When an O self-interstitial in monoclinic HfO2 (space group P21/c) (charge +1, spin 1/2, about C1 symmetry, nucleus: O with 1 O at 1.38 Å and 3 Hf at 2.17 to 2.34 Å, 1.38 Å from the atom with the most spin) is calculated with DFT-HSE06, the isotropic ¹⁷O hyperfine constant A_iso is -18.4 MHz, the oxygen-17 anisotropic hyperfine constant b, defined by A∥ = a + 2b is -29.7 MHz, the ¹⁷O CQ is -15.7 MHz, the asymmetry of the EFG tensor is 0.25, the Voronoi atomic spin population ρ is 0.142 electrons and the site-projected net spin of s character (PAW sphere) is 0.003 electrons.